Computed values

Q: What does optB88-vdW//r²SCAN+rVV10 give for AsH3 adsorbed on amorphous SiO2 with 4.1 OH per nm² (1.45 nm² cell) (remark: not checked against measurements; one patch of a glass that a learned potential made; the slab has a lower form)?
A: The molecular adsorption energy (negative if bound) is -0.50 eV.